First-principles data

According to MS1, ordered In$_{0.2}$Al$_{0.8}$Sb$_{0.6}$As$_{0.4}$ (space group I-4m2, tetragonal) has a formation energy of -0.3 eV/atom.
According to MACE-MPA-0+D3(BJ) (machine-learned potential), CaO$_4$Br$_2$ (space group Ccce, orthorhombic) has a formation energy of -1.1 eV/atom.
According to TM, Pt$_3$Pd$_3$La$_4$Y$_2$ (space group I4/mmm, tetragonal) (remark: doubtful: it includes the strain energy of another functional's geometry) has a formation energy of -0.8 eV/atom.
At the SevenNet-l3i5 (machine-learned potential) level, W$_3$NbTa (space group I4mm, tetragonal) shows a formation energy of -0.1 eV/atom.
At the MACE-MPA-0+D3(BJ) (machine-learned potential) level, TiCsO$_6$I (space group P312, trigonal) shows a formation energy of -1.8 eV/atom.
At the LDA level, In2AlGaS4 (space group I-42m) shows a formation energy of -0.8 eV/atom.
According to HSE06, Sn$_2$PbCd$_3$S$_6$ (space group Pm, monoclinic) has a formation energy of -0.5 eV/atom.
According to r2SCAN+rVV10, Mg2InHf3Ir6 (space group Immm) has a formation energy of -0.8 eV/atom.